Simulation summary

| Compound | Space group | System | Functional | Remark | Substitution energy [eV] |
|---|---|---|---|---|---|
| Ga8P2As5Sb | Pm | Al on the Ga site (site 5 of 8), substitution level 1/16 | PET-MAD-S 1.6 (machine-learned potential) | - | -0.33 |
| Sc5Si3 | P63/mcm | In substituting for Sc (8-fold site), 1 in 30 | HSE06 | - | 1.88 |
| hcp Ru | P6_3/mmc | substitutional Fe, substitution level 1/36 | r2SCAN+rVV10 | - | 0.42 |
| scheelite-type BaWO4 | I41/a | Rb substituting for Ba, 1 in 4 | HSE06 | doubtful: it includes the strain energy of another functional's geometry | 6.47 |
| MgYSn2 | P4/mmm | Li substituting for Mg, 1 in 8 | HSE06 | - | -0.30 |
| In2Ga2P3As | Amm2 | Si on the In site, substitution level 1/8 | rVV10 | doubtful: it includes the strain energy of another functional's geometry | 0.80 |
| Ti2Ir2Co2ZnGa | P-4m2 | Al on the Zn site, substitution level 1/4 | MACE-MPA-0 (machine-learned potential) | - | -1.12 |
| Zr7As4 | P-1 | Bi on the As site (site 4 of 4), substitution level 1/16 | HSE06 | - | 2.27 |